Bi₂RuAlO₆ (space group No. 148); r²SCAN; net magnetic moment 0.10 μB per atom
CaCrMnP₂ (space group No. 119); LDA; net magnetic moment 0.53 μB per atom
NaGdSe₂ (space group No. 166), -0.8% (0001) biaxial strain; PBEsol0; net magnetic moment 1.75 μB per atom
Hf₂ZrTa₃Mn₆ (space group No. 65); PBEsol+SOC; net magnetic moment 0.11 μB per atom
MgNbCuNi (space group No. 216), keeping the MgNbIrNi lattice; r²SCAN; net magnetic moment 0.00 μB per atom
Co₄Ti₃Mn (space group No. 229); GGA-PBEsol; net magnetic moment 0.77 μB per atom
MnCr₂Se₄ (space group No. 2), -3% (001) biaxial strain; PBEsol+SOC; net magnetic moment 0.00 μB per atom
TiMoS₃Te (space group No. 156), at 4 gigapascals; rVV10; net magnetic moment 0.10 μB per atom
MnCo (space group No. 59), keeping the MnIr lattice; GGA-PBEsol; net magnetic moment 0.43 μB per atom
FePt2Ni (space group P4/mmm); HSE; net magnetic moment 1.42 μB per atom
SrMnSn (space group No. 129); HSE (remark: not the ground state); net magnetic moment 1.62 μB per atom
VCu₃ (space group No. 221); SCAN; net magnetic moment 0.83 μB per atom